[PBEsol] WGeSi (space group Ibam), +1.2% uniaxial strain along [010]: V/N = 14.3 Å³/atom
[PET-MAD-S 1.6 (machine-learned potential)] Ga2AlN2P (space group P3m1), +0.75% biaxial strain in the (0001) plane: V/N = 13.8 Å³/atom
[r2SCAN+D3(BJ)] 2H-SnS2 (space group P-3m1): V/N = 22.9 Å³/atom
[rigid-ion Morse (force field)] TiSi3O8 (space group P-4m2), [001] axis strained uniaxially by -1%: V/N = 18.4 Å³/atom